DFT results

compound; space group; functional; remark; energy of mixing from Zn2SeTe and Zn2SeS in the R3m structure [meV/atom]
rhombohedral Zn8Se4Te3S; R3m; B1WC; doubtful: it includes the strain energy of another functional's geometry; 12.65